We ran optB88-vdW on Li2PdGa in No. 216 and found that its mean atomic volume is 14.3 Å^3/atom. When hexagonal rhenium diboride in No. 194 (+0.5% uniaxial deformation along [0001]) is calculated with DFT (PBEsol), the density of electronic states g(E) within roughly 0.2 eV on either side of the Fermi level is 0.215 states/eV per atom, the polarization-averaged intraband plasma energy is 6.132 eV, the ħω_p,ab is 4.561 eV, the Drude ħω_p (c-axis component) is 8.437 eV, the orientation-averaged ρλ product is 10.78 10⁻¹⁶ Ω m² and the product of resistivity and electron mean free path in the ab plane is 17.12 10⁻¹⁶ Ω m².